Calculations on the reaction Cl* + H* → HCl(g) (recombinative desorption) at facing atoms of two dimer rows (Si-Cl and Si-H) on otherwise clean Si(001)-(2×1) surface (2.36 nm² supercell) with RPBE//r2SCAN+rVV10 (remark: r2SCAN+rVV10 missed its lab check on barriers; a spin crossing wasn't calculated; a state with two lone dangling bonds may have a lower, spin-polarized form) yield an E$_a$ of 1.94 eV, a reverse reaction barrier relative to the adsorbed product state of 0.05 eV and an overall reaction barrier, maximum energy rise from any state to a subsequent state, including product desorption of 1.94 eV.
Calculations on the reaction O-AlMe(OiPr)* + H → O-AlMe(OCMe2)* + H2 (hydrogen abstraction by a radical; following O-H* + AlMe2(OiPr) → O-AlMe(OiPr)* + CH4; the grafted Al is bonded to one O and one OH of the surface) on α-cristobalite SiO$_2$(101) with 4.9 Q3 silanols (single Si-OH) per nm² (1.63 nm² supercell) with rev-vdW-DF2//r2SCAN+rVV10 (remark: not checked against measurements) yield a transition-state energy relative to the adsorbed state of -0.02 eV, an apparent activation energy (TS relative to the separated reactants) of -0.13 eV, a reverse reaction barrier relative to the adsorbed product state of 0.53 eV and an overall reaction barrier, maximum energy rise from any state to a subsequent state, including product desorption of 0.07 eV.